Within rev-vdW-DF2, Al(N(CH3)2)2Cl/Al3Ta(110) (Al-terminated) is found to have a shortest bond from adsorbate Al to surface Ta of 2.81 Å, a shortest bond from adsorbate Al to surface Al of 2.84 Å, a shortest bond from adsorbate N to surface Al of 2.02 Å, a Al-N bond length within the adsorbate of 2.02 Å, a C-N bond length within the adsorbate of 1.48 Å and a Al-Cl bond length within the adsorbate of 2.20 Å.